When a lone Co adatom on H/Si(111) with every first-layer Si atom bearing one H is calculated with r2SCAN+rVV10 (remark: the adatom is metastable, as it's lower once it enters or rearranges the surface; it lies within the top layers, so is no ordinary adatom), the distance to the nearest Si atom (at its lowest site) is 2.31 Å, the height above the clean surface's outermost atom (at its lowest site) is -1.83 Å and the magnitude of its Hirshfeld spin moment (at its lowest site) is 1.10 μB.
When an adsorbed F monomer on clean NiSi(010) (Miller indices referred to the Pnma cell with shortest edge b) is calculated with r2SCAN+rVV10 (remark: probably depends on the cell's size; the thin slab distorts; the surface is metastable, as it has a lower form), the distance to the nearest Si atom (at its lowest site) is 1.61 Å, the height above the clean surface's outermost atom (at its lowest site) is 1.57 Å, the Bader charge (at its lowest site) is -0.89 e and the magnitude of its Hirshfeld spin moment (at its lowest site) is 0.00 μB.
We ran r2SCAN+rVV10 on an isolated Co adatom on Mo(110) with 25% Si in the top layer (remark: functionals disagree on its spin; the added element's arrangement is assumed) and found that its distance to the nearest Si atom (at its lowest site) is 2.24 Å, its height above the clean surface's outermost atom (at its lowest site) is 1.39 Å, its Bader charge (at its lowest site) is -0.39 e and its magnitude of its Hirshfeld spin moment (at its lowest site) is 1.78 μB.